Simulation summary

## IrAs2.25Sb0.75 in Im-3, random alloy
HSE results
calculated bowing parameter b of the energy gap: 1.07 eV

## BiSb3GeTe7 in P-3m1, No. 164, substitutionally disordered alloy
HSE results
calculated bowing parameter b of the energy gap: -0.05 eV

## Bi2Te2.267Se0.733 in R-3m, No. 166, substitutionally disordered alloy
HSE results
calculated bowing parameter b of the energy gap: 0.19 eV